Computed values

Task: estimate the PBE result for trigonal RbAg3O2 (space group P-3m1, no. 164).
Answer: electron effective mass 1.65 electron masses

Task: estimate the HSE06@PBE result for monoclinic BiNbBr8 (space group C2/m, no. 12) (+1.5% biaxial strain in the (001) plane).
Answer: calculated band gap 1.38 eV

Task: estimate the PBE result for rhombohedral Zn2SnGeO6 (space group R3, no. 146) (remark: doubtful: it includes the strain energy of another functional's geometry).
Answer: formation energy -1.38 eV per atom

Task: estimate the HSEsol result for a nanosheet of ZrSSe.
Answer: calculated smallest direct gap 1.996 eV

Task: estimate the HSE06 result for Al4P3As (space group Cm).
Answer: calculated band gap 2.19 eV

Q: What does MACE-MPA-0 (machine-learned potential) give for Hf2Ta3O10 (space group C2/m)?
A: The formation energy is -2.98 eV per atom.

Task: estimate the PW91 result for tetragonal BaSrHf2O6 (space group P4/mmm, no. 123).
Answer: formation energy -3.47 eV per atom

Q: What does PBEsol give for AuCu3-type YSn3 (space group Pm-3m) (-3.6% uniaxial strain along [111])?
A: The volume is 24.8 Å³ per atom.